First-principles data

formula  symmetry  system  method  remark  result
SnSb3  Pmm2  neutral Sb vacancy (next to 6 Sb), 32-atom cell  DFT (PBEsol)  doubtful: it relaxed to a cell whose proportions differ from the given one's by over 8%  DOS near EF (about ±0.4 eV) 0.507 states/eV per atom
tetragonal Ti₃Rh₂Pd(110) surface  P4/mmm  film thickness 6.1 Å  DFT (PBEsol)  -  specific surface energy 2.06 J/m²
hexagonal Ti₄BiN₂S  P6̄m2  -  hybrid DFT (HSE06)  doubtful: it includes the strain energy of another functional's geometry  E_f -1.31 eV atom⁻¹
tetragonal Ca₃Co₄Si₄  I4̄2m  Ga atom occupying a Si lattice site, 1 of 12 replaced  hybrid DFT (HSE06)  -  DOS near EF (about ±0.4 eV) 0.431 states/eV per atom
rhombohedral Y₈Sb₃PTe₄  R3̄m  Pb atom occupying a Sb lattice site, 1 of 6 replaced  DFT (r2SCAN)  -  DOS near EF (about ±0.4 eV) 0.372 states/eV per atom
trigonal Hf₆In₂N(0001) surface  P3̄m1  film thickness 10.2 Å  DFT (LDA)  -  DOS near EF (about ±0.2 eV) 1.320 states/eV per atom
sodium tin bromide  -  S atom occupying a Br lattice site (next to 3 Na and 3 Sn) in a sheet, 1 of 12 replaced  PET-MAD-S 1.6 (machine-learned potential)  -  substitution energy 1.72 eV
hexagonal CaZnGe(101̄0) surface  P6̄2m  film thickness 11.9 Å  DFT (LDA)  -  electron work function 2.74 eV
Na4Zn2TiSnS2Se6  Cm  -  DFT (PBEsol)  -  computed electronic band gap 0.56 eV
monoclinic Ni₃AuSn₆  C2/m  -  DFT (r2SCAN)  -  average volume per atom 19.8 Å³/atom
tetragonal LaAu₂GaSi(100) surface  P4/nmm  film thickness 8.7 Å  DFT (r2SCAN)  -  average nearest-neighbor distance 2.671 Å; film thickness t from the outermost nuclear positions 6.940 Å; closest atom–atom distance 2.457 Å
PdTeI2  -  S substituting for I (2-fold site) in a sheet, 25% S  rSCAN  doubtful  electron work function 6.26 eV
tetragonal FeNi₅W₂  I4/mmm  -  hybrid DFT (HSE06)  doubtful: it includes the strain energy of another functional's geometry  E_f 0.43 eV atom⁻¹
hexagonal Mg₂RuSn(0001) surface  P6₃/mmc  film thickness 8.6 Å  DFT (r2SCAN)  -  electron work function 3.21 eV
rhombohedral CsICl₆  R3̄m  -  PET-OMat-S (machine-learned potential)  -  Hill-averaged shear modulus GH 1.74 GPa; VRH-averaged elastic modulus E 4.65 GPa; C11 5.57 GPa; C12 3.25 GPa; C13 3.16 GPa; C33 16.60 GPa
Sr4Cu3NiGe2Si2  Fmm2  -  MACE-MPA-0 (machine-learned potential)  doubtful: the cell and its end members may not have kept one structure  mixing energy relative to Sr₂Ni₂GeSi and Sr₂Cu₂GeSi in the P4mm structure 11.58 meV atom⁻¹
monoclinic Ca₃Sb₂S₄Te₂  C2/m  neutral Ca vacancy defect (site 1 of 2), 33-atom supercell, elemental reference states  vdW-DF-cx  doubtful: it includes the strain energy of another functional's geometry  E_form 6.71 eV
orthorhombic Al₃Sb₂As  Cmcm  -  DFT (PBEsol)  -  E_f -0.07 eV atom⁻¹
chromium gallium carbide MAX phase  -  Be atom occupying a Cr lattice site, 1 of 16 replaced  DFT (PBEsol)  -  substitution energy 0.87 eV
triclinic Y₆Ge₂SbSe₃  P1̄  neutral Ge vacancy defect, 36-atom supercell, elemental reference states  DFT (PBEsol)  -  E_form 2.52 eV
KCuTe  -  (112̄0) thin film, around 11 Å in thickness, indices relative to the ordered structure's axes  HISS  -  computed minimum direct band gap 2.593 eV
WMoSiGe3  Amm2  -  DFT (r2SCAN)  -  DOS near EF (about ±0.4 eV) 0.177 states/eV per atom
monoclinic ordered Mo₀.₅W₀.₅Pt  C2/m  -  vdW-DF2  -  E_f -0.22 eV atom⁻¹
tetragonal Sr₂Rh₄AgSb₃  P4̄m2  Pd atom occupying a Rh lattice site (site 1 of 3), 1 of 16 replaced  BEEF-vdW  -  DOS near EF (about ±0.4 eV) 0.662 states/eV per atom